First-principles data

Re3Mn3In2C2 (P-4m2, no. 115) ((001) biaxial strain, ε = -1.5%) was studied in MACE-MPA-0 (machine-learned potential) (remark: not the ground state), where its strain energy per atom equals 6.977 meV atom⁻¹ and its mean in-plane stress σ_∥ (positive = tensile) equals -5.756 GPa.